First-principles data

otherwise Cl-covered Ge(001)-2×1, reaction AsH2C(CH3)3(g) → AsHC(CH3)3* + H* (dissociative adsorption) at the two atoms of one dimer (bare Ge and bare Ge), 2.56 nm² cell by transition-state theory on RPBE//r2SCAN+rVV10 (remark: r2SCAN+rVV10 missed its lab check on barriers) => log10 of the rate constant in s⁻¹ from the adsorbed state at 300 °C 4.9, log10 of the rate constant in s⁻¹ from the adsorbed state at 400 °C 6.1, log10 of the rate constant in s⁻¹ from the adsorbed state at 500 °C 7.0
α-cristobalite SiO2(101) with 4.9 Q3 silanols (single Si-OH) per nm², reaction O-V(NEtMe)3* → O-VH(NEtMe)2* + MeN=CHMe (β-hydride elimination; following O-H* + V(NEtMe)4 → O-V(NEtMe)3* + HNEtMe; the grafted V is bonded to one O of the surface), lateral cell area of 1.63 nm² by transition-state theory on HSE06-D3(BJ)//r2SCAN+rVV10 (remark: not checked against measurements; the products lie above the transition state) => lg(k/s⁻¹) at 100 °C -12.5, lg(k/s⁻¹) at 200 °C -7.2, lg(k/s⁻¹) at 300 °C -3.8, lg(k/s⁻¹) at 400 °C -1.4
GaN (10-10) surface, otherwise clean, reaction SiH3* → SiH2* + H* (decomposition of an adsorbed fragment; the group's H moves to a surface Ga atom that is three or more bonds from its site, and its Si atom bonds to a surface N atom that is two bonds from its site) at two bonded surface atoms (Ga-H and N-SiH3), lateral cell area of 1.32 nm² by transition-state theory on HSE06-D3(BJ)//r2SCAN+rVV10 (remark: r2SCAN+rVV10 missed its lab check on barriers) => lg(k/s⁻¹) at 700 °C 5.6, lg(k/s⁻¹) at 900 °C 6.8, lg(k/s⁻¹) at 1100 °C 7.6
β-Si3N4(0001) with 6.0 NH2 and 6.0 NH per nm², reaction N-H* + AlBr3 → N-AlBr2* + HBr (first ligand exchange), 1.50 nm² cell by transition-state theory on HSE06-D3(BJ)//r2SCAN+rVV10 with a ωB97M-V cluster correction (remark: r2SCAN+rVV10 missed its lab check on barriers; a higher saddle may lie on the way; the products lie above the transition state; the saddle may be that of another motion) => log10 of the rate constant (s⁻¹) for reaction from the adsorbed state at 100 °C -3.8, log10 of the rate constant (s⁻¹) for reaction from the adsorbed state at 200 °C -0.1, log10 of the rate constant (s⁻¹) for reaction from the adsorbed state at 300 °C 2.3, log10 of the rate constant (s⁻¹) for reaction from the adsorbed state at 400 °C 4.0
hydroxylated α-Al2O3(0001) surface bearing 15.3 bridging OH per nm², reaction O-H* + (O)2Zr(C5H5)(NMe2)* → (O)3Zr(C5H5)* + HNMe2 (later ligand exchange; following O-H* + ZrCp(NMe2)3 → O-Zr(C5H5)(NMe2)2* + HNMe2 and then O-H* + O-Zr(C5H5)(NMe2)2* → (O)2Zr(C5H5)(NMe2)* + HNMe2; the grafted Zr is bonded to three O of the surface), lateral cell size 1.37 nm² by transition-state theory on r2SCAN+rVV10 (remark: this method missed its lab check on barriers; a higher saddle may lie on the way; the products lie above the transition state; the proton has already passed before the step; the saddle may be that of another motion; the starting fragment isn't quite the equation's) => log₁₀[k(100 °C)/s⁻¹] for the barrier-crossing step 3.3, log₁₀[k(200 °C)/s⁻¹] for the barrier-crossing step 5.6, log₁₀[k(300 °C)/s⁻¹] for the barrier-crossing step 7.1, log₁₀[k(400 °C)/s⁻¹] for the barrier-crossing step 8.1
clean (10-10) surface of AlN, reaction SiH3(NiPr2) → SiH3* + NiPr2* (dissociative adsorption), lateral cell area of 0.93 nm² by transition-state theory on r2SCAN+rVV10 (remark: this method missed its lab check on barriers; a barrierless path may exist; a lower path may exist) => log10 of the rate constant in s⁻¹ from the adsorbed state at 100 °C 5.0, log10 of the rate constant in s⁻¹ from the adsorbed state at 200 °C 6.6, log10 of the rate constant in s⁻¹ from the adsorbed state at 300 °C 7.6, log10 of the rate constant in s⁻¹ from the adsorbed state at 400 °C 8.3
hydroxylated rutile SnO2(110), with 4.7 terminal OH and 4.7 bridging OH per nm², reaction OH* + AcOH → OAc* + H2O (surface group's replacement), 1.29 nm² cell by transition-state theory on HSE06-D3(BJ)//r2SCAN+rVV10 (remark: not checked against measurements; sensitive to the slab's thickness) => log10 of the rate constant in s⁻¹ from the adsorbed state at 300 °C 3.1, log10 of the rate constant in s⁻¹ from the adsorbed state at 400 °C 4.3
otherwise clean Si0.5Ge0.5(001)-2×1, strained to the lattice of Si (−2.0%), reaction NH* → N* + H* (decomposition of an adsorbed fragment; the group's H moves to a surface Ge atom that is two bonds from its site) bridging the two atoms of one dimer (Si and Si), 2.36 nm² cell by transition-state theory on r2SCAN+rVV10 (remark: this method missed its lab check on barriers; one random arrangement of the alloy) => lg(k/s⁻¹) at 400 °C -0.9, lg(k/s⁻¹) at 600 °C 2.3, lg(k/s⁻¹) at 800 °C 4.3, lg(k/s⁻¹) at 1000 °C 5.7
2×1-reconstructed silicon (100) surface with each dimer capped by one OH and one H, every OH at the same end along the row, reaction O-H* + AlMe2(OiPr) → O-AlMe(OiPr)* + CH4 (first ligand exchange), lateral cell size 1.18 nm² by transition-state theory on r2SCAN+rVV10 (remark: this method missed its lab check on barriers) => log10 of the rate constant (s⁻¹) for reaction from the adsorbed state at 100 °C 3.6, log10 of the rate constant (s⁻¹) for reaction from the adsorbed state at 200 °C 5.4, log10 of the rate constant (s⁻¹) for reaction from the adsorbed state at 300 °C 6.7, log10 of the rate constant (s⁻¹) for reaction from the adsorbed state at 400 °C 7.5
H-passivated InN(0001) (2×2) surface with N adatoms, reaction NH2(g) + H* → NH3(g) (abstraction by a radical) at a surface N adatom, lateral cell area of 1.30 nm² by transition-state theory on RPBE//r2SCAN+rVV10 (remark: r2SCAN+rVV10 missed its lab check on barriers; the products lie above the transition state; the surface has already gained unpaired spins) => log10 of the rate constant in s⁻¹ from the adsorbed state at 400 °C 11.2, log10 of the rate constant in s⁻¹ from the adsorbed state at 550 °C 11.6, log10 of the rate constant in s⁻¹ from the adsorbed state at 700 °C 11.9
bare Cu(100), reaction MoCl5 → MoCl4* + Cl* (dissociative adsorption), 1.01 nm² cell by transition-state theory on rev-vdW-DF2//r2SCAN+rVV10 (remark: r2SCAN+rVV10 missed its lab check on barriers; the saddle may be that of another motion) => log10 of the rate constant in s⁻¹ from the adsorbed state at 100 °C 10.0, log10 of the rate constant in s⁻¹ from the adsorbed state at 200 °C 10.6, log10 of the rate constant in s⁻¹ from the adsorbed state at 300 °C 11.0, log10 of the rate constant in s⁻¹ from the adsorbed state at 400 °C 11.3
bare amorphous InGaZnO4, reaction Si2Cl6 → SiCl3* + SiCl3* (dissociative adsorption; SiCl3 = trichlorosilyl), 1.16 nm² cell by transition-state theory on r2SCAN+rVV10 (remark: this method missed its lab check on barriers; a barrierless path may exist; one patch of a glass that a learned potential made) => log10 of the rate constant (s⁻¹) for reaction from the adsorbed state at 100 °C 11.5, log10 of the rate constant (s⁻¹) for reaction from the adsorbed state at 200 °C 11.8, log10 of the rate constant (s⁻¹) for reaction from the adsorbed state at 300 °C 12.0, log10 of the rate constant (s⁻¹) for reaction from the adsorbed state at 400 °C 12.2